DFT results

## triclinic RhHf7(P2O7)8 (P1, no. 1)
r²SCAN results
remark: the magnetic order is undecided
largest atomic moment: 0.51 μB
magnetisation: 0.01 T
lead of parallel spins over the best other order: 0.0 meV per magnetic atom

## orthorhombic SrAl2Te2Se2 (Cccm, no. 66)
r²SCAN+rVV10 results
net moment: 0.0 μB per atom

## LaMnAl11 (C2/m), (001) surface
r²SCAN results
remark: on the Al side of (001), next to Al
barrier to splitting adsorbed NH3 in r2SCAN: 0.86 eV
energy of NH3's fragments side by side in r2SCAN: -0.96 eV
transition-state energy for splitting NH3 in r2SCAN: -0.054 eV

## rhombohedral calcium nitride bromide (R-3m, no. 166), (0001) surface plane
r²SCAN results
surface energy: 0.5 J/m²